Simulation summary

rhombohedral ZnGeSe3 in R-3 | MACE-MPA-0 (machine-learned potential) | Hill shear modulus: 9.08 GPa | Hill Young's modulus E_H: 24.52 GPa | elastic modulus C11: 90.40 GPa | elastic modulus C12: 49.02 GPa | elastic modulus C13: 8.47 GPa | elastic modulus C33: 19.42 GPa
orthorhombic TaAg2 in Cmcm | SevenNet-0 (machine-learned potential) | Hill shear modulus: 34.12 GPa | Hill Young's modulus E_H: 93.70 GPa | highest zone-center phonon frequency of the computed cell: 167.9 cm-1 | Poisson's ratio ν_H in the Hill approximation: 0.373 | longitudinal sound velocity v_l (polycrystalline): 3.712 km/s | polycrystalline transverse sound velocity: 1.670 km/s
Nb4Au3 in P6/mmm | MACE-MPA-0 (machine-learned potential) | Hill shear modulus: 66.69 GPa | Hill Young's modulus E_H: 179.1 GPa | elastic modulus C11: 297.1 GPa | elastic modulus C12: 166.4 GPa | elastic modulus C13: 121.7 GPa | elastic modulus C33: 294.8 GPa
YSc2In2N5 in Imm2 | PET-OMat-S (machine-learned potential) | Hill shear modulus: 99.74 GPa | Hill Young's modulus E_H: 249.6 GPa | Poisson's ratio ν_H in the Hill approximation: 0.251 | longitudinal sound velocity v_l (polycrystalline): 6.945 km/s | polycrystalline transverse sound velocity: 4.004 km/s | θ_D from the mean sound velocity: 566.2 K
monoclinic La2CuAgPt4Zn4 in P2/m | SevenNet-0 (machine-learned potential) | Hill shear modulus: 34.44 GPa | Hill Young's modulus E_H: 94.87 GPa | highest zone-center phonon frequency of the computed cell: 241.6 cm-1 | alloy formation enthalpy from the Cccm parent compounds LaAgPt2Zn2 and LaCuPt2Zn2: -2.618 meV/atom | Poisson's ratio ν_H in the Hill approximation: 0.377 | longitudinal sound velocity v_l (polycrystalline): 3.950 km/s
orthorhombic ordered Cs0.2K0.8Cl in Immm | PBEsol | Hill shear modulus: 8.87 GPa | Hill Young's modulus E_H: 22.70 GPa | Poisson's ratio ν_H in the Hill approximation: 0.279 | longitudinal sound velocity v_l (polycrystalline): 3.498 km/s | polycrystalline transverse sound velocity: 1.936 km/s
hexagonal Cu6ZnAl in P-6m2 | PET-OMAD-S (machine-learned potential) | Hill shear modulus: 53.52 GPa | Hill Young's modulus E_H: 142.2 GPa | elastic modulus C11: 215.5 GPa | elastic modulus C12: 116.0 GPa | elastic modulus C13: 82.70 GPa | elastic modulus C33: 247.4 GPa
trigonal Tl3Ga3S3Te2Se in P31m | SevenNet-0+D3(BJ) (machine-learned potential) | Hill shear modulus: 5.93 GPa | Hill Young's modulus E_H: 16.50 GPa | elastic modulus C11: 37.66 GPa | elastic modulus C12: 23.21 GPa | elastic modulus C13: 17.13 GPa | elastic modulus C33: 36.96 GPa
Fe6MnPdB4 in Amm2 | PET-OMat-S (machine-learned potential) | Hill shear modulus: 102.8 GPa | Hill Young's modulus E_H: 262.4 GPa | highest zone-center phonon frequency of the computed cell: 536.4 cm-1 | alloy formation enthalpy from the Fmm2 parent compounds Fe3MnB2 and Fe3PdB2: -5.580 meV/atom | Poisson's ratio ν_H in the Hill approximation: 0.277 | longitudinal sound velocity v_l (polycrystalline): 6.520 km/s
trigonal ordered Sn1.5Si1.5Pb in P3m1 | PBEsol | Hill shear modulus: 25.04 GPa | Hill Young's modulus E_H: 63.99 GPa | elastic modulus C11: 82.70 GPa | elastic modulus C12: 33.62 GPa | elastic modulus C13: 24.76 GPa | elastic modulus C33: 99.92 GPa
tetragonal Ag2CoAl3 in P4/mmm | PET-OMat-S (machine-learned potential) | Hill shear modulus: 27.02 GPa | Hill Young's modulus E_H: 74.51 GPa | elastic modulus C11: 152.7 GPa | elastic modulus C12: 85.67 GPa | elastic modulus C13: 93.46 GPa | elastic modulus C33: 100.2 GPa
trigonal Ta4Mo5 in P-3m1 | MACE-MPA-0 (machine-learned potential) | Hill shear modulus: 99.47 GPa | Hill Young's modulus E_H: 267.5 GPa | elastic modulus C11: 414.7 GPa | elastic modulus C12: 214.0 GPa | elastic modulus C13: 237.5 GPa | elastic modulus C33: 376.0 GPa